Computed values

- hexagonal close-packed nickel, (10-10) facet: DFT (r2SCAN) work function φ 4.73 eV [lab value: Ni (phase not stated): work function = 5.15 eV (clean surface in vacuum)]
- La2InN (Cmcm), (151) surface: DFT (PBEsol) work function φ 2.61 eV